Compound	Symmetry	System	Method	Remark	Result
HfO2/SiO2 on Si0.75Ge0.25(001) strained to Si	-	Ge atom (bonded to 3 Si at 2.41 to 2.44 Å; 2.0 Å from the defect's centre; 7.5 Å into the Si0.75Ge0.25 from the Si0.75Ge0.25/SiO2 interface at the channel's lower face) at a Si vacancy (charge -2; 7.3 Å into the Si0.75Ge0.25 from the Si0.75Ge0.25/SiO2 interface at the channel's upper face) in a stack	HSE06 ΔSCF	atoms' shifts narrowly missed their lab check; one small model of the interface; the alloy is an ordered stand-in; an unsure alignment; not converged with the cell's size	core-level Ge 2p binding-energy shift (relative to the mean line inside the Si0.75Ge0.25 without the defect) -1.34 eV
pseudomorphic Si0.5Ge0.5 on Si(001)	-	Ge atom (bonded to 1 Si at 2.42 Å and 2 Ge at 2.48 to 2.53 Å; 2.0 Å from the defect's centre; 1.8 Å into the Si0.5Ge0.5 from the interface) at a Si vacancy (charge -2; 0.7 Å into the Si0.5Ge0.5 from the interface) in a stack	HSE06 ΔSCF	atoms' shifts narrowly missed their lab check; one small model of the interface; not converged with the cell's size	core-level Ge 2p binding-energy shift (relative to the mean line inside the Si0.5Ge0.5 without the defect) -1.03 eV
GaN	-	germanium-beryllium pair (Ge_{Ga}–Be_{Ga}), charge 0, atom: Ge with 4 N at 1.86 to 1.91 Å, part of the defect	PBEsol ΔSCF on r²SCAN geometries	such values missed their lab check	core-level Ge 2p binding-energy shift (relative to Ge on Ga's site at charge +1) -0.49 eV
hexagonal La2O3	-	germanium-fluorine pair (Ge_{La}–F_{O}), charge 0, on the O site with 4 La at 2.37 to 2.45 Å, atom: Ge with 3 O at 1.91 to 2.06 Å, part of the defect	r²SCAN ΔSCF	such values missed their lab check	core-level Ge 2p binding-energy shift (relative to Ge on La's site at charge +1) -1.24 eV; initial-state part of the Ge 2p shift (relative to Ge on La's site at charge +1) -1.01 eV; final-state (screening) part of the Ge 2p shift (relative to Ge on La's site at charge +1) -0.23 eV
SiO2/Si0.75Ge0.25(001) stack with the Si0.75Ge0.25 coherently strained to silicon	-	Ge atom (bonded to 4 Si at 2.41 to 2.70 Å; 2.1 Å from the defect's centre; 7.4 Å into the Si0.75Ge0.25 from the interface) at a Ge vacancy (charge -2; 6.3 Å into the Si0.75Ge0.25 from the interface) in a stack	r²SCAN ΔSCF on HSE06 geometries	atoms' shifts narrowly missed their lab check; one small model of the interface; the alloy is an ordered stand-in	core-level Ge 2p binding-energy shift (relative to the mean line inside the Si0.75Ge0.25 without the defect) -1.09 eV
Ge	-	sulfur-arsenic pair (S_{Ge}–As_{Ge}), at the measured lattice, charge +1, atom: Ge with 1 S at 2.37 Å and 3 Ge at 2.43 to 2.47 Å, 2.4 Å from the defect	HSE06 ΔSCF on r²SCAN geometries	such values missed their lab check; one k-point can split like atoms by about 0.3 eV	core-level Ge 2p binding-energy shift (relative to the perfect crystal) 0.82 eV
relaxed Si0.25Ge0.75(001) capped with SiO2	-	Ge atom (bonded to 1 Si at 2.40 Å and 2 Ge at 2.52 to 2.54 Å; 0.0 Å from the defect's centre; 0.3 Å into the Si0.25Ge0.75 from the interface) at a Ge dangling bond (backed by two Ge and one Si) (charge -1; 0.3 Å into the Si0.25Ge0.75 from the interface) in a stack	PBEsol ΔSCF on HSE06 geometries	atoms' shifts narrowly missed their lab check; one small model of the interface; the alloy is an ordered stand-in	core-level Ge 2p binding-energy shift (relative to the mean line inside the Si0.25Ge0.75 without the defect) -1.04 eV; initial-state part of the Ge 2p shift (relative to the mean line inside the Si0.25Ge0.75 without the defect) -1.20 eV; final-state (screening) part of the Ge 2p shift (relative to the mean line inside the Si0.25Ge0.75 without the defect) 0.16 eV
AlN	-	zirconium-germanium pair (Zr_{Al}–Ge_{Al}), charge 0, atom: Ge with 3 N at 1.96 to 1.98 Å, part of the defect	r²SCAN ΔSCF	such values missed their lab check	core-level Ge 2p binding-energy shift (relative to Ge on Al's site at charge +1) -1.80 eV; initial-state part of the Ge 2p shift (relative to Ge on Al's site at charge +1) -1.52 eV; final-state (screening) part of the Ge 2p shift (relative to Ge on Al's site at charge +1) -0.28 eV
GeO2 on (001) germanium	-	Ge atom (bonded to 1 H at 1.51 Å, 1 O at 1.78 Å and 2 Ge at 2.41 to 2.42 Å; bonded to the added H; 1.0 Å into the Ge from the interface) at interstitial H (charge -1; 0.1 Å into the amorphous GeO2 from the interface) in a stack	HSE06 ΔSCF	atoms' shifts narrowly missed their lab check; one small model of the interface; includes a wider rearrangement of the stack; atoms move off their sites	core-level Ge 2p binding-energy shift (relative to the mean line inside the Ge without the defect) 0.04 eV
cubic Y2O3	Ia-3, No. 206	vacancy-germanium pair (Vac_{Y}–Ge_{Y}), charge -2, on the Y site with 6 O at 2.28 Å and the Y site with 6 O at 2.25 to 2.33 Å, atom: Ge with 4 O at 1.76 to 1.82 Å, part of the defect	HSE06 ΔSCF on r²SCAN geometries	such values missed their lab check	core-level Ge 2p binding-energy shift (relative to Ge on Y's site at charge +1) -0.81 eV
alpha-quartz GeO2	-	hydrogen-hydrogen pair (H_{i}–H_{i}), charge 0, atom: Ge with 4 O at 1.74 to 1.75 Å, 3.4 Å from the defect	r²SCAN ΔSCF	such values missed their lab check	core-level Ge 2p binding-energy shift (relative to the perfect crystal) -0.04 eV; initial-state part of the Ge 2p shift (relative to the perfect crystal) -0.04 eV; final-state (screening) part of the Ge 2p shift (relative to the perfect crystal) 0.00 eV